Simulation summary

- IMo3Se3 in R-3, Mo_i^0 center, 28-atom supercell, referenced to the pure elements: HSE06 (remark: doubtful: it includes the strain energy of another functional's geometry) defect formation energy 1.09 eV
- Co3Cu2 in Cm, V_Co^0 center (site 5 of 6), 30-atom simulation cell, Cu-rich chemical potentials: r²SCAN defect formation energy 1.45 eV
- Cd4Hg2S5Te in C222, F_i^0 center, 24-atom supercell, referenced to the pure elements: PBEsol defect formation energy -1.60 eV
- Ca2MnWN4 in Pmn21, neutral N vacancy (site 2 of 3), 32-atom cell, from the pure elements: HSE06 defect formation energy 3.10 eV
- Ca2RuZn3 in R-3m, H_i^0 center, 24-atom supercell, referenced to the pure elements: SevenNet-0 (machine-learned potential) defect formation energy -0.75 eV
- S3Se5TaW3 in Cm, V_Se^0 center (site 1 of 5), 24-atom supercell, referenced to the pure elements: PET-OMat-S (machine-learned potential) (remark: doubtful: it includes the strain energy of another functional's geometry) defect formation energy 3.06 eV
- F6LiV in C2/m, Vac_F^0 center (site 1 of 2), 32-atom supercell, referenced to the pure elements: HSE06 (remark: doubtful: it includes the strain energy of another functional's geometry) defect formation energy 2.24 eV
- Cu3Mg2Ni in R-3m, Ni_Cu^0 center, 24-atom supercell, referenced to the pure elements: rSCAN (remark: doubtful: it includes the strain energy of another functional's geometry) defect formation energy 0.01 eV